{"compound": "gas-phase reaction of Pt(CH3)2(cod) with Si2Cl6 giving Pt(SiCl3)(CH3)(cod) and SiCl3CH3", "system": "cod: 1,5-cyclooctadiene", "method": "ωB97X-D3(BJ)", "d(Pt–Si) of the new bond in the first product [Å]": 2.28, "Mayer bond order (MBO) of the newly formed Pt–Si bond in the first product": 0.94, "partial atomic charge (Hirshfeld) on Pt in product 1 [e]": 0.26, "Si–C internuclear separation for the new bond in the second-listed product [Å]": 1.84, "Mayer bond index for the Si-C bond formed in the second product": 1.18, "net charge on Si in the second product from Hirshfeld population analysis [e]": 0.36}